DFT results

* CuPt-type In0.5Ga0.5P: MACE-MPA-0 (machine-learned potential) energy of formation -0.30 eV per atom
* TaNb2WC2 [P3m1], -1% biaxial strain in the (0001) plane: PBE lattice constant a 3.086 Å, lattice constant c 19.66 Å, density 11.77 g/cm³, mean distance to the nearest neighbour 2.164 Å, shortest distance from W to its first shell of neighbours 2.131 Å, longest distance from W to its first shell of neighbours 2.132 Å
* Fe4Hf4Ge7 [I4/mmm]: PBE calculated gap between filled and empty bands at the mesh's k-points, which can be wider than the band gap (0 if under 0.1 eV) 0.00 eV
* ordered ZnS0.75Se0.25 [P3m1], +1% uniaxial strain parallel to [11-20]: PBEsol volume 20.1 Å³ per atom